DFT results

With r²SCAN, we obtain for Ru substitutionals on Ti sites at the (113) TB in C54 TiSi2 (1.4 solutes/nm², a < b < c setting) (remark: not checked against measurements) a segregation energy from the same sort of site in bulk TiSi2 (negative if bound) at the most stable site of -1.14 eV.